We ran DFT (r2SCAN) on Hf₂CuAuZn₈ intermetallic in Immm and found that its average distance between Cu and its 14 nearest neighbours is 2.837 Å.